Computed values

We ran TM on substitutional Sc on the Nb site in double perovskite AlNbO6Sr2 (on 1 of 4 sublattice sites) (remark: doubtful: the moment doesn't fit the electron count, so bands are partly filled on this k-mesh) and found that its total spin magnetic moment of the cell is 1.332 μ_B and its maximum spin magnetic moment on a single atom is 0.105 μ_B.